Computed values

| formula | space group | system | method | remark | result |
|---|---|---|---|---|---|
| orthorhombic IrPtSi2 | Pmn2_1, #31 | - | DFT-LDA | - | calculated Eg 0.0 eV |
| rutile SnO2 | P4_2/mnm, #136 | - | rSCAN | doubtful: it includes the strain energy of another functional's geometry | ΔE (vs. C2221 phase) -494.5 meV/atom |
| ScBN2 | P-6m2 | - | optB86b-vdW | - | volume per atom 11 Å³/atom |
| AlB2N3 | P63/mmc | at 1.5 GPa | PBE0@PBE | - | calculated Eg 4.4 eV |